Simulation summary

crystal	symmetry	system	method	remark	isotropic hyperfine constant a of yttrium-89 [MHz]	⁸⁹Y dipolar hyperfine coupling constant T (A∥ = A_iso + 2T) [MHz]
cubic Y₂O₃	Ia3̄	Sb_{Y} defect, charge -3, spin 1/2, on the Y site with 6 O at a mean 2.28 Å, about C2 symmetry, nucleus: Y with 6 O at 2.18 to 2.37 Å, 3.29 Å from the atom with the most spin, mean of 2 alike	HSE06	this charge is never the stable one; the isotropic part lacks core polarization	-5.77	-0.72